formula	theory	remark	high-frequency dielectric constant	static dielectric constant ε_0
amorphous 48.1In2O3–51.9SnO2 (mol%)	r2SCAN+rVV10	a learned potential made the glass	4.39	15.4
amorphous Si oxynitride with 40% N	r2SCAN+rVV10	a learned potential made the glass	2.96	5.98
amorphous Al63Sc23Si14 oxynitride with 50% N	r2SCAN+rVV10	a learned potential made the glass	3.96	11.6
amorphous Al0.68Si0.32O0.992N0.446	r2SCAN+rVV10	a learned potential made the glass	3.16	8.70
amorphous 64.2SnO2–16.7Ga2O3–6.8In2O3–12.3ZnO (mol%)	r2SCAN+rVV10	a learned potential made the glass	4.18	14.9
amorphous Si0.87Ca0.13O0.877N0.662	r2SCAN+rVV10	a learned potential made the glass	3.04	7.41
amorphous 79SnO2–13SiO2–8ZnO (mol%)	r2SCAN+rVV10	a learned potential made the glass	3.96	15.2
amorphous Al0.67La0.33O0.782N0.479	r2SCAN+rVV10	a learned potential made the glass	4.11	16.5
amorphous 87.6ZnO–12.4Ga2O3 (mol%)	r2SCAN+rVV10	a learned potential made the glass	4.03	12.5
amorphous 42.9In2O3–57.1ZnO (mol%)	r2SCAN+rVV10	a learned potential made the glass	4.54	15.3
amorphous Si0.59Ca0.26B0.15O0.85N0.543	r2SCAN+rVV10	a learned potential made the glass	3.02	8.19
amorphous Hf54Si39Al7 oxynitride with 50% N	r2SCAN+rVV10	a learned potential made the glass	4.76	16.6
amorphous 85.1HfO2–14.9Sc2O3 (mol%)	r2SCAN+rVV10	a learned potential made the glass	4.36	20.5
amorphous 50.4In2O3–28.6MgO–21.1WO3 (mol%)	r2SCAN+rVV10	a learned potential made the glass	4.24	18.7
amorphous 40.7In2O3–22Al2O3–37.4SnO2 (mol%)	r2SCAN+rVV10	a learned potential made the glass	3.97	15.0
amorphous 57.8HfO2–35.3SiO2–7Al2O3 (mol%)	r2SCAN+rVV10	a learned potential made the glass	3.28	11.3
amorphous Sn6Se94	r2SCAN+rVV10	a learned potential made the glass	7.55	9.55
amorphous 71Ta2O5–17Al2O3–12Y2O3 (mol%)	r2SCAN+rVV10	a learned potential made the glass	3.91	15.7
amorphous Ge30S40Se30	r2SCAN+rVV10	a learned potential made the glass	5.03	6.75
amorphous Ge31Sb22Se47	r2SCAN+rVV10	a learned potential made the glass	14.0	26.1
amorphous Ti45Zn31Ba15Ta9 oxide	r2SCAN+rVV10	a learned potential made the glass	4.41	20.8
amorphous 74.7SiO2–20BaO–5.3P2O5 (mol%)	r2SCAN+rVV10	a learned potential made the glass	2.44	6.88
amorphous As31Ge22Te47	r2SCAN+rVV10	a learned potential made the glass	15.2	24.8
amorphous 71.8SiO2–18.6Li2O–9.6Y2O3 (mol%)	r2SCAN+rVV10	a learned potential made the glass	2.60	7.63
amorphous 57ZrO2–33BaO–10TiO2 (mol%)	r2SCAN+rVV10	a learned potential made the glass	3.97	18.8
amorphous Pb19Al15La15Te51 oxide	r2SCAN+rVV10	a learned potential made the glass	4.19	19.1
amorphous 35.9GeO2–29.3TiO2–26.1SiO2–8.7Ta2O5 (mol%)	r2SCAN+rVV10	a learned potential made the glass	3.14	8.22
amorphous Si44C26H24O6 (2.116 g/cm3)	r2SCAN+rVV10	a learned potential made the glass	5.86	8.48
amorphous Si33Se67	r2SCAN+rVV10	a learned potential made the glass	4.53	5.88
amorphous 41.8La2O3–58.2TiO2 (mol%)	r2SCAN+rVV10	a learned potential made the glass	4.53	25.4
amorphous 86.9Al2O3–13.1SiO2 (mol%)	r2SCAN+rVV10	a learned potential made the glass	2.82	8.67
amorphous 81.7SnO2–13In2O3–5.3Ga2O3 (mol%)	r2SCAN+rVV10	a learned potential made the glass	4.34	15.2